the lanthanum indium selenide LaInSe$_2$ (Pm, No. 6) was studied in HSE06 (remark: doubtful), where its calculated band gap equals 0.27 eV.

the Mg-Rh-Pt-Au compound Mg$_4$Rh$_2$PtAu (R$\bar{3}$m, No. 166) (+1% biaxial strain in the (0001) plane, other dimensions held) was studied in r²SCAN, where its density of electronic states g(E) within roughly 0.2 eV on either side of the Fermi level equals 0.164 states/eV per atom, its elastic strain energy equals 2.762 meV atom⁻¹ and its ⟨σ$_∥$⟩ (tension positive) equals 2.938 GPa.

the Pu-Rh-In compound Pu$_2$Rh$_2$In (P4/mbm, No. 127) was studied in PBEsol+D3(BJ), where its density of electronic states g(E) within roughly 0.2 eV on either side of the Fermi level equals 2.713 states/eV per atom, its electron spin polarization in an energy window around E$_F$ equals 82.66 % and its highest spin moment of any atom equals 4.570 Bohr magnetons.

Within HSE03, the Mn-Ni-Bi compound Mn$_6$NiBi$_2$ (P$\bar{6}$2m, No. 189) (-3% biaxial strain in the (10-10) plane) is found to have a volume of 19.5 Å^3/atom.

Within r²SCAN, Ga$_4$C$_2$SSe (I$\bar{4}$, No. 82) is found to have a Debye temperature Θ$_D$ from the average sound velocity of 466.9 K.

the zirconium phosphide ZrP$_{12}$ (Fm$\bar{3}$m, No. 225) was studied in SevenNet-0 (machine-learned potential) (remark: without LO-TO splitting), where its highest-frequency Γ mode without LO–TO splitting equals 419 cm^-1.

tetragonal zircon BiVO$_4$ (-0.8% biaxial strain in the (100) plane) was studied in r²SCAN (remark: doubtful), where its m$_e$* equals 1.33 m0.

Within HSE12s, La3Rh2ZnGa2 (Ima2) is found to have a density of electronic states g(E) within roughly 0.4 eV on either side of the Fermi level of 0.605 states/eV per atom.